First-principles data

## Ba-Sr-Zn compound Ba2Sr2Zn [I4/mmm], (101)-oriented surface, 12.1 Å thick layer
PBEsol results
surface formation energy: 0.5 J/m^2

## ZrTiB4 [P6/mmm], (11-20) surface, 6.2 Å film
GAM results
remark: doubtful: it includes the strain energy of another functional's geometry
surface formation energy: 4.3 J/m^2

## V2AgO6 [P-1], (100) surface, 3.5 Å film
SevenNet-0 (machine-learned potential) results
surface formation energy: 0.2 J/m^2

## ordered Cd0.75Zn0.25S [R3m], (11-20)-oriented surface, 6.0 Å thick layer
PET-OMat-S (machine-learned potential) results
surface formation energy: 0.4 J/m^2

## zirconium tungsten oxide ZrWO4 [I41/amd], (110)-oriented surface, 5.2 Å thick layer
r²SCAN results
surface formation energy: 1.4 J/m^2

## Zr2PtGe2 [C2/m], (001) surface, 17.4 Å film
PBEsol results
surface formation energy: 1.9 J/m^2

## Y2IrSi [Amm2], (010) surface, 6.2 Å film
optB88-vdW results
remark: doubtful: it includes the strain energy of another functional's geometry
surface formation energy: 1.6 J/m^2

## La-Pt-Zn compound La5PtZn4 [P4/mmm], (110)-oriented surface, 7.8 Å thick layer
HSE03 results
remark: doubtful: it includes the strain energy of another functional's geometry
surface formation energy: 0.8 J/m^2